Simulation summary

According to PBEsol, MgCdAl4O8 (F-43m) has a shear modulus (VRH average) of 80.54 GPa, a modulus of elasticity (Hill average) of 211.4 GPa, an elastic modulus C11 of 250.9 GPa, an elastic modulus C12 of 156.4 GPa and an elastic modulus C44 of 115.1 GPa.
At the Stillinger-Weber (force field) level, Cd2Zn2S3Te (R3m) shows a shear modulus (VRH average) of 32.99 GPa, a modulus of elasticity (Hill average) of 87.57 GPa, an elastic modulus C11 of 146.3 GPa, an elastic modulus C12 of 66.27 GPa, an elastic modulus C13 of 55.36 GPa and an elastic modulus C33 of 119.7 GPa.
According to PBEsol, GaHgAsS (R3m) has a shear modulus (VRH average) of 29.08 GPa, a modulus of elasticity (Hill average) of 75.73 GPa, an elastic modulus C11 of 102.7 GPa, an elastic modulus C12 of 40.19 GPa, an elastic modulus C13 of 40.51 GPa and an elastic modulus C33 of 129.8 GPa.
At the PET-MAD-S 1.6 (machine-learned potential) level, MgScPt2Ga2 (P-3m1) shows a shear modulus (VRH average) of 44.79 GPa, a modulus of elasticity (Hill average) of 118.6 GPa, an elastic modulus C11 of 223.4 GPa, an elastic modulus C12 of 124.4 GPa, an elastic modulus C13 of 60.41 GPa and an elastic modulus C33 of 134.7 GPa.
At the SevenNet-0 (machine-learned potential) level, MgLaScCd (F-43m) shows a shear modulus (VRH average) of 12.67 GPa, a modulus of elasticity (Hill average) of 35.01 GPa, an elastic modulus C11 of 57.65 GPa, an elastic modulus C12 of 44.80 GPa, an elastic modulus C44 of 19.92 GPa and a ν_VRH of 0.381.
According to PBEsol, Cs2GeClBr5 (I4mm) has a shear modulus (VRH average) of 6.12 GPa, a modulus of elasticity (Hill average) of 15.48 GPa, an elastic modulus C11 of 20.01 GPa, an elastic modulus C12 of 4.58 GPa and an elastic modulus C13 of 8.03 GPa.
According to MACE-MPA-0 (machine-learned potential), Al6IrSi2 (P-62m) has a shear modulus (VRH average) of 24.94 GPa, a modulus of elasticity (Hill average) of 69.23 GPa, an elastic modulus C11 of 145.9 GPa, an elastic modulus C12 of 96.31 GPa, an elastic modulus C13 of 81.53 GPa and an elastic modulus C33 of 122.8 GPa.
At the PBEsol level, Ba2PSbO6 (Fm-3m) shows a shear modulus (VRH average) of 73.92 GPa, a modulus of elasticity (Hill average) of 191.0 GPa, a ν_VRH of 0.292, an aggregate compressional wave velocity VP of 6.137 km/s and a polycrystalline transverse sound velocity of 3.326 km/s.
According to SevenNet-l3i5 (machine-learned potential), Li2ZnSiS4 (Pmn21) has a shear modulus (VRH average) of 18.57 GPa, a modulus of elasticity (Hill average) of 48.71 GPa, a ν_VRH of 0.311, an aggregate compressional wave velocity VP of 5.239 km/s, a polycrystalline transverse sound velocity of 2.741 km/s and an elastic-constant Debye temperature TD of 337.5 K.
At the EAM (force field) level, Mo5W2Zr (I4/mmm) shows a shear modulus (VRH average) of 114.8 GPa, a modulus of elasticity (Hill average) of 299.9 GPa, an elastic modulus C11 of 419.5 GPa, an elastic modulus C12 of 187.2 GPa, an elastic modulus C13 of 181.6 GPa and an elastic modulus C33 of 388.9 GPa.
At the PET-OMAD-S (machine-learned potential) level, Ti5Pt3 (Im-3m) shows a shear modulus (VRH average) of 46.52 GPa, a modulus of elasticity (Hill average) of 127.8 GPa, an elastic modulus C11 of 212.6 GPa, an elastic modulus C12 of 145.1 GPa, an elastic modulus C44 of 57.67 GPa and a ν_VRH of 0.373.
At the SevenNet-l3i5 (machine-learned potential) level, BiLaCs2S4 (P2/m) shows a shear modulus (VRH average) of 18.61 GPa, a modulus of elasticity (Hill average) of 47.56 GPa, a ν_VRH of 0.278, an aggregate compressional wave velocity VP of 3.554 km/s, a polycrystalline transverse sound velocity of 1.972 km/s and an elastic-constant Debye temperature TD of 205.6 K.